- AlN (P63mc), interstitial Be at the threading edge (a-type) dislocation, Burgers vector 1/3⟨11-20⟩, line along [0001], glide plane (1-100), core structure: 4 ring, one defect per 10.0 Å of line: r2SCAN (remark: this method missed its lab check in Si; the clean core has a lower form, which was corrected for) binding energy to the dislocation (positive = attractive) for a mid-gap Fermi level, charge state 0 at the core and +2 in the bulk 4.57 eV, segregation energy to the dislocation for charge state +2, sign chosen so that positive means attraction 2.56 eV, segregation energy to the dislocation for charge state +1, sign chosen so that positive means attraction 4.27 eV, segregation energy to the dislocation for charge state 0, sign chosen so that positive means attraction 6.54 eV
- AlSb (F-43m), Cd on Al's site at the Al core of the 90° Shockley partial, Burgers vector 1/6⟨112⟩, line along ⟨110⟩, glide plane (111), core structure: glide set, with the double-period reconstruction, one defect per 17.5 Å of line: HSE06 on r²SCAN geometries (remark: the same calculation in r2SCAN missed its lab check in Si; includes the potential of a charged line, which depends on the cell) defect–dislocation interaction energy, attraction counted as positive, Fermi energy 0.37 eV above the valence band edge 0.95 eV, defect–dislocation interaction energy, attraction counted as positive, Fermi energy 1.15 eV above the valence band edge 0.08 eV
- SiC (F-43m), interstitial Li at the Si core of the 30° Shockley partial, Burgers vector 1/6⟨112⟩, line along ⟨110⟩, glide plane (111), core structure: glide set, with its core atoms paired along the line, one defect per 12.3 Å of line: dielectric-dependent r²SCAN hybrid on r²SCAN geometries (remark: the same calculation in r2SCAN missed its lab check in Si) segregation energy to the dislocation for charge state +1, sign chosen so that positive means attraction 0.82 eV
- cubic GaAs (F-43m, No. 216), Mn_Ga at the Ga core of the Lomer edge dislocation, Burgers vector 1/2⟨110⟩, line along ⟨110⟩, glide plane (001), core structure: 5/7 ring, one defect per 16.0 Å of line: r2SCAN (remark: this method missed its lab check in Si; may be much too strong, as the cell's other dislocations add to the shear; the crystal between the cell's cores is strongly sheared) segregation energy to the dislocation for charge state 0, sign chosen so that positive means attraction 0.53 eV
- Si (Fd-3m), Tl on Si's site at the perfect 60° dislocation, Burgers vector 1/2⟨110⟩, line along ⟨110⟩, glide plane (111), core structure: glide set, with a 5/7 ring and its core atoms paired along the line, one defect per 15.4 Å of line: dielectric-dependent r²SCAN hybrid on r²SCAN geometries (remark: the same calculation in r2SCAN missed its lab check) segregation energy to the dislocation for charge state -1, sign chosen so that positive means attraction 1.28 eV
- Ta (Im-3m), Ta vacancy at the 1/2⟨111⟩ edge dislocation, Burgers vector 1/2⟨111⟩, line along ⟨112⟩, glide plane (110), one defect per 8.0 Å of line: RPBE on PBEsol geometries (remark: the same calculation in r2SCAN missed its lab check) defect–dislocation binding energy, positive for attraction 1.80 eV
- cubic GaP (F-43m, No. 216), Zn_Ga at the P-core Lomer edge dislocation, Burgers vector 1/2⟨110⟩, line along ⟨110⟩, glide plane (001), core structure: 5/7 ring, one defect per 15.4 Å of line: r2SCAN (remark: this method missed its lab check in Si; includes the potential of a charged line, which depends on the cell; the crystal between the cell's cores is strongly sheared) defect–dislocation interaction energy, attraction counted as positive, Fermi energy 0.34 eV above the valence band edge 0.77 eV, defect–dislocation interaction energy, attraction counted as positive, Fermi energy 1.14 eV above the valence band edge 0.77 eV
- cubic GaSb (F-43m, No. 216), iron on the gallium sublattice at the Sb-core 90° Shockley partial dislocation, Burgers vector 1/6⟨112⟩, line along ⟨110⟩, glide plane (111), core structure: glide set, with the double-period reconstruction, one defect per 17.3 Å of line: HSE06 on r²SCAN geometries (remark: the same calculation in r2SCAN missed its lab check in Si; one charge is missing in this method; includes the potential of a charged line, which depends on the cell; an electronic state is unsure) defect–dislocation interaction energy, attraction counted as positive, Fermi energy 0.1 eV above the valence band edge 0.62 eV, defect–dislocation interaction energy, attraction counted as positive, Fermi energy 0.58 eV above the valence band edge 0.62 eV
- cubic InP (F-43m, No. 216), gallium on the phosphorus sublattice at the In-core 90° Shockley partial dislocation, Burgers vector 1/6⟨112⟩, line along ⟨110⟩, glide plane (111), core structure: glide set, with the double-period reconstruction, one defect per 16.7 Å of line: dielectric-dependent r²SCAN hybrid on r²SCAN geometries (remark: the same calculation in r2SCAN missed its lab check in Si; includes the potential of a charged line, which depends on the cell) dislocation binding energy (positive = attractive), EF at 64% of the gap above the VBM, charge +2 at the core and -1 in the bulk 1.44 eV
- cubic C (Fd-3m, No. 227), interstitial C at the perfect 60° dislocation, Burgers vector 1/2⟨110⟩, line along ⟨110⟩, glide plane (111), core structure: glide set, with a 5/7 ring and its core atoms paired along the line, one defect per 10.1 Å of line: HSE06 on r²SCAN geometries (remark: the same calculation in r2SCAN missed its lab check in Si) defect–dislocation interaction energy, attraction counted as positive, Fermi energy 0.05 eV above the valence band edge 7.89 eV, defect–dislocation interaction energy, attraction counted as positive, Fermi energy 4.3 eV above the valence band edge 9.47 eV
- Rh (Fm-3m), Ar on Rh's site at the 1/2⟨110⟩ edge dislocation, Burgers vector 1/2⟨110⟩, line along ⟨112⟩, glide plane (111), one defect per 9.3 Å of line: PBEsol (remark: the same calculation in r2SCAN missed its lab check in other metals) defect–dislocation binding energy, positive for attraction 1.45 eV
- AlAs (F-43m), interstitial H at the Al core of the 90° Shockley partial, Burgers vector 1/6⟨112⟩, line along ⟨110⟩, glide plane (111), core structure: glide set, with the double-period reconstruction, one defect per 16.1 Å of line: r2SCAN (remark: this method missed its lab check in Si; includes the potential of a charged line, which depends on the cell) defect–dislocation interaction energy, attraction counted as positive, Fermi energy 0.78 eV above the valence band edge 2.31 eV, defect–dislocation interaction energy, attraction counted as positive, Fermi energy 1.29 eV above the valence band edge 1.35 eV